First-principles data

Crystal & Symmetry & Case & Theory & Result \\
\hline
monoclinic Pt$_2$SSe$_2$Te & Pm & - & BEEF-vdW & density of states within about 0.4 eV of the Fermi level 0.269 states/eV per atom \\
Ti2Al5 & I4/mmm & - & r2SCAN & density of states within about 0.4 eV of the Fermi level 0.650 states/eV per atom \\
orthorhombic Co$_3$Ni$_5$ & Pmm2 & neutral cobalt-on-nickel antisite (CoNi) (site 4 of 5), 32-atom supercell & r²SCAN+rVV10 & density of states within about 0.4 eV of the Fermi level 0.997 states/eV per atom; spin polarisation near the Fermi level -73.12 %; net spin moment of the cell 38.14 μB; largest spin moment on one atom 2.004 μB \\
orthorhombic LaScC & Pmmn & - & HSEsol & density of states within about 0.4 eV of the Fermi level 0.622 states/eV per atom \\